Simulation summary

Task: estimate the RPBE//rev-vdW-DF2 result for MoH2Cp2 adsorbed on Mo(111) (remark: the same calculation in rev-vdW-DF2 missed its lab check; some starts fell apart, so it may be short-lived).
Answer: Ead (negative = bound) -1.41 eV and formation energy w.r.t. Mo(s) + CH4(g) + H2(g) 11.70 eV

Task: estimate the RPBE on rescaled r²SCAN geometries result for Al3Ti (No. 139) (D0₂₂ phase) (remark: not checked against measurements).
Answer: bulk ballistic conductance per unit area along [100] at 300 K 0.537 ×10¹⁵ S/m²